1. α-cristobalite SiO₂(101) surface with 4.9 single silanols/nm², etch step (*CH2)SiF3 + HF(g) + H2O(g) → *CH3 + H2O(g) + SiF4(g) (HF breaking the last Si-C back bond, with H2O as the proton's relay), in-plane cell area of 1.63 nm²: r2SCAN+rVV10 newly formed C–H bond distance in the product state 1.09 angstrom
2. C(100)-(2×1):H diamond, singly H-terminated dimer atoms, etch step (*C)2(*CH)CH + H(g) → (*C)2CH2 + *CH• (H• breaking the C-C dimer bond), cell area 1.01 nm²: r2SCAN+rVV10 d(C–H) of the new bond in the product 1.09 angstrom